## Sr(OH)F (strontium hydroxyfluoride) (No. 31)
r2SCAN results
EFG tensor eigenvalue V_zz for Sr: 4.40 ×10²¹ V/m²
Sr quadrupolar asymmetry parameter η_Q: 0.81
magnitude of the Sr quadrupole coupling constant: 32.4 MHz
position of the highest-frequency peak in the strontium NQR spectrum: 5.11 MHz
EFG tensor eigenvalue V_zz for O: 12.3 ×10²¹ V/m²
O quadrupolar asymmetry parameter η_Q: 0.03

## Ga1 Sc4 Zn1 (No. 12)
r2SCAN results
ρλ along the worst axis: 153 ×10⁻¹⁶ Ω m²

## La5 Mg4 Y1 (No. 123)
r2SCAN results
calculated band gap E_g: 0.00 eV

## As1 Ba3 Bi1 (No. 14)
r2SCAN+rVV10 results
electron occupation of the 5p subshell per barium atom: 6.0
occupied Ba 5p band center relative to the valence band maximum: -13.53 eV
electron occupation of the 6s subshell per bismuth atom: 1.8
occupied Bi 6s band center relative to the valence band maximum: -9.53 eV
electron occupation of the 6p subshell per bismuth atom: 4.9
occupied Bi 6p band center relative to the valence band maximum: -1.03 eV